Simulation summary

Compound & Space group & System & Theory & Surface energy γ relative to the bulk crystal and gas-phase H$_{2}$ [J/m^2] \\
\hline
hexagonal-diamond Ge & P63/mmc & (10-11) surface, 10.7 Å film, hydrogen-capped & PBEsol & 0.407 \\
SiGe & Iba2 & (100) surface, 6.8 Å film, hydrogen-capped & PBEsol & 0.227 \\